First-principles data

At the PET-OMat-S (machine-learned potential) level, Ta4V6PbSi (space group P-3m1) shows a shear modulus (Hill average) of 68.22 GPa, a Young's modulus (Hill average) of 181.5 GPa, an elastic constant C11 of 256.6 GPa, an elastic constant C12 of 126.7 GPa, an elastic constant C13 of 137.8 GPa and an elastic constant C33 of 294.0 GPa.
According to SevenNet-0 (machine-learned potential), LiAlSe2 (space group I-42d) has a shear modulus (Hill average) of 18.47 GPa, a Young's modulus (Hill average) of 47.15 GPa, an elastic constant C11 of 50.94 GPa, an elastic constant C12 of 21.89 GPa, an elastic constant C13 of 29.54 GPa and an elastic constant C33 of 53.70 GPa.
At the PET-OMat-S (machine-learned potential) level, NbMn4Mo5 (space group P4/mmm) shows a shear modulus (Hill average) of 56.56 GPa, a Young's modulus (Hill average) of 152.6 GPa, an elastic constant C11 of 229.0 GPa, an elastic constant C12 of 144.1 GPa, an elastic constant C13 of 127.1 GPa and an elastic constant C33 of 259.7 GPa.
According to EAM (force field), Co2Ni7 (space group P-31m) has a shear modulus (Hill average) of 80.37 GPa, a Young's modulus (Hill average) of 209.8 GPa, an elastic constant C11 of 313.0 GPa, an elastic constant C12 of 125.3 GPa, an elastic constant C13 of 100.3 GPa and an elastic constant C33 of 336.5 GPa.
According to PET-OMat-S (machine-learned potential), Rh5GaAs (space group P4/mmm) has a shear modulus (Hill average) of 74.28 GPa, a Young's modulus (Hill average) of 197.8 GPa, an elastic constant C11 of 280.7 GPa, an elastic constant C12 of 133.1 GPa, an elastic constant C13 of 169.1 GPa and an elastic constant C33 of 253.2 GPa.
According to r²SCAN, Cs2PdF6 (space group Fm-3m) has a shear modulus (Hill average) of 7.69 GPa, a Young's modulus (Hill average) of 20.28 GPa, an elastic constant C11 of 28.12 GPa, an elastic constant C12 of 13.95 GPa and an elastic constant C44 of 8.12 GPa.
According to CHGNet 0.3.0 (machine-learned potential), Sc2VAsO8 (space group I-4) has a shear modulus (Hill average) of 46.76 GPa, a Young's modulus (Hill average) of 127.3 GPa, an elastic constant C11 of 275.5 GPa, an elastic constant C12 of 138.6 GPa, an elastic constant C13 of 101.7 GPa and an elastic constant C33 of 183.1 GPa.
According to MACE-MPA-0 (machine-learned potential), Hf2FePtSb2 (space group I-42d) has a shear modulus (Hill average) of 43.65 GPa, a Young's modulus (Hill average) of 118.5 GPa, an elastic constant C11 of 198.8 GPa, an elastic constant C12 of 114.4 GPa, an elastic constant C13 of 104.3 GPa and an elastic constant C33 of 205.9 GPa.
At the MEAM (force field) level, Cr2Fe (space group Cmcm) shows a shear modulus (Hill average) of 95.23 GPa, a Young's modulus (Hill average) of 245.2 GPa, an energy relative to the Fmmm structure of 15.54 meV/atom, a Poisson's ratio (Hill average) of 0.287, a longitudinal speed of sound in a polycrystal of 6.545 km/s and a transverse speed of sound in a polycrystal of 3.575 km/s.
According to MACE-MPA-0 (machine-learned potential), RuCoNiSi6 (space group Imm2) has a shear modulus (Hill average) of 31.41 GPa, a Young's modulus (Hill average) of 88.78 GPa, a Poisson's ratio (Hill average) of 0.413, a longitudinal speed of sound in a polycrystal of 6.416 km/s, a transverse speed of sound in a polycrystal of 2.470 km/s and an elastic Debye temperature of 347.0 K.
At the GGA-PBEsol level, CoPtCu2Al4 (space group P4mm) shows a shear modulus (Hill average) of 52.53 GPa, a Young's modulus (Hill average) of 141.7 GPa, an elastic constant C11 of 204.1 GPa, an elastic constant C12 of 120.0 GPa, an elastic constant C13 of 147.7 GPa and an elastic constant C33 of 169.7 GPa.
According to GGA-PBEsol, KAg2TlSe2 (space group P-3m1) has a shear modulus (Hill average) of 16.62 GPa, a Young's modulus (Hill average) of 43.21 GPa, an elastic constant C11 of 83.43 GPa, an elastic constant C12 of 46.68 GPa, an elastic constant C13 of 19.76 GPa and an elastic constant C33 of 33.84 GPa.
According to MACE-MPA-0 (machine-learned potential), In3Al4P4Sb3 (space group R3m) has a shear modulus (Hill average) of 19.46 GPa, a Young's modulus (Hill average) of 52.78 GPa, an elastic constant C11 of 91.29 GPa, an elastic constant C12 of 45.09 GPa, an elastic constant C13 of 43.81 GPa and an elastic constant C33 of 103.8 GPa.
According to r²SCAN, MoCu3Se4 (space group P-43m) (remark: doubtful: the cells may be in different spin or electronic states, so their differences needn't come from the stated change) has a shear modulus (Hill average) of 13.50 GPa, a Young's modulus (Hill average) of 36.01 GPa, an elastic constant C11 of 46.83 GPa and an elastic constant C12 of 30.74 GPa.
According to MACE-MPA-0 (machine-learned potential), SrTiNiAs2 (space group C2) has a shear modulus (Hill average) of 19.04 GPa, a Young's modulus (Hill average) of 51.22 GPa, a highest zone-centre vibration of the computed cell of 285.0 cm⁻¹, an energy relative to the I-4m2 order of 87.41 meV/atom, a Poisson's ratio (Hill average) of 0.345 and a longitudinal speed of sound in a polycrystal of 3.803 km/s.
At the PET-OMat-S (machine-learned potential) level, AlMo5W3 (space group Imm2) shows a shear modulus (Hill average) of 103.3 GPa, a Young's modulus (Hill average) of 271.2 GPa, a Poisson's ratio (Hill average) of 0.313, a longitudinal speed of sound in a polycrystal of 5.541 km/s, a transverse speed of sound in a polycrystal of 2.890 km/s and an elastic Debye temperature of 383.7 K.
According to PET-OMat-S (machine-learned potential), Ti2TaMoRh2 (space group P4mm) (same cell size and shape as Ti2TaMoCu2) has a shear modulus (Hill average) of 47.57 GPa, a Young's modulus (Hill average) of 132.5 GPa, an elastic constant C11 of 233.0 GPa, an elastic constant C12 of 176.4 GPa, an elastic constant C13 of 190.3 GPa and an elastic constant C33 of 301.8 GPa.
At the PET-OMat-S (machine-learned potential) level, Fe2Co2Pd5Au3 (space group Cm) shows a shear modulus (Hill average) of 58.00 GPa, a Young's modulus (Hill average) of 154.2 GPa, a Poisson's ratio (Hill average) of 0.329, a longitudinal speed of sound in a polycrystal of 4.256 km/s, a transverse speed of sound in a polycrystal of 2.147 km/s and an elastic Debye temperature of 291.4 K.
According to PET-OMat-S (machine-learned potential), LaMnC2 (space group P4_1) has a shear modulus (Hill average) of 58.41 GPa, a Young's modulus (Hill average) of 153.5 GPa, an elastic constant C11 of 203.2 GPa, an elastic constant C12 of 109.2 GPa, an elastic constant C13 of 91.98 GPa and an elastic constant C33 of 249.1 GPa.
At the r²SCAN level, Al5GaNP3As2 (space group Pm) shows a shear modulus (Hill average) of 52.75 GPa, a Young's modulus (Hill average) of 132.8 GPa, a Poisson's ratio (Hill average) of 0.259, a Vickers hardness (empirical estimate) of 7.965 GPa and a longitudinal speed of sound in a polycrystal of 6.993 km/s.
At the GGA-PBEsol level, K5AuAs2 (space group R-3m) shows a shear modulus (Hill average) of 8.14 GPa, a Young's modulus (Hill average) of 21.50 GPa, an elastic constant C11 of 35.89 GPa, an elastic constant C12 of 17.37 GPa and an elastic constant C13 of 5.73 GPa.
At the PET-OMat-S (machine-learned potential) level, Hf3Pt (space group Pm-3n) shows a shear modulus (Hill average) of 41.27 GPa, a Young's modulus (Hill average) of 112.4 GPa, an elastic constant C11 of 216.9 GPa, an elastic constant C12 of 95.12 GPa, an elastic constant C44 of 31.66 GPa and a Poisson's ratio (Hill average) of 0.362.
At the PET-OMat-S (machine-learned potential) level, ordered In0.4Ga0.6N (space group Cm) shows a shear modulus (Hill average) of 80.15 GPa, a Young's modulus (Hill average) of 202.7 GPa, a Poisson's ratio (Hill average) of 0.264, a Vickers hardness (empirical estimate) of 12.10 GPa, a longitudinal speed of sound in a polycrystal of 6.291 km/s and a transverse speed of sound in a polycrystal of 3.561 km/s.
According to MACE-MPA-0 (machine-learned potential), Hf5Zn (space group P4/mmm) has a shear modulus (Hill average) of 40.53 GPa, a Young's modulus (Hill average) of 108.6 GPa, an elastic constant C11 of 168.7 GPa, an elastic constant C12 of 67.74 GPa, an elastic constant C13 of 103.4 GPa and an elastic constant C33 of 131.7 GPa.